crystal  space group  functional  calculated bandgap energy [eV]
KNaTlPO$_{4}$  I$\bar{4}$  SCAN  3.82